First-principles data

With B2GP-PLYP-D3(BJ)//ωB97X-D3(BJ), we obtain for the gas-phase dissociative ionization e⁻ + LuMe3 → LuMe2⁺ + CH3 + 2 e⁻ (remark: not checked against measurements) a thermodynamic energy threshold E_thr at 0 K of 8.67 eV.

Calculations on the gas-phase dissociative electron attachment e⁻ + YCl2(SMe) → YCl(SMe)⁻ + Cl with r²SCAN-D4//ωB97X-D3(BJ) (remark: not checked against measurements) yield a thermodynamic energy threshold E_thr at 0 K of 4.35 eV.